formula, case, method, remark, Em [eV]
sapphire (Al2O3), "migration of the Mn interstitial, path: the lowest for long-range travel within one plane, charge +1", DFT-HSE06, a change of spin could lower the barrier; not checked against measurements, 2.65